DFT results

crystal, symmetry, functional, remark, ΔH_mix relative to B₂SbAs (R3m) and Al₂SbAs (R3m) [meV per atom]
AlBSbAs, Pm, LAK, doubtful: it includes the strain energy of another functional's geometry, 208.3